Computed values

Q: What does MACE-MPA-0 (machine-learned potential) give for ScTi3N4 (space group Cmmm)?
A: The formation energy from the elements is -1.82 eV/atom.

Task: estimate the PBEsol result for Ga2AlPAs2 (space group P3m1) (+1.5% biaxial strain in the (11-20) plane).
Answer: harmonic mean of the directional hole effective masses 0.126 m_0, energy difference ΔE with respect to the unstrained lattice 4.837 meV atom⁻¹ and mean in-plane stress σ∥ (positive = tensile) 2.325 GPa